When SrZrO3 in R-3 is calculated with HSE06, the calculated E_g (direct) is 6.431 eV.